With HSE06 ΔSCF on r²SCAN+rVV10 geometries, we obtain for a surface Hf atom (bonded to 3 O, 4 F and H; 2.2 Å below the adsorbate-free surface's top heavy atom) beside intact adsorbed SiHMe3 on fluorinated ($\bar{1}$11) face of monoclinic-phase HfO$_2$ carrying 18.3 fluorine atoms per square nanometer (θ = 0.76 nm⁻²) (remark: its lab check passed, but had no case like this; the surface is metastable, as it has a lower form; a bond of the surface opens; less sure for a transition metal in a compound) a Hf 4f7/2 BE shift from the substrate signal of 0.86 eV.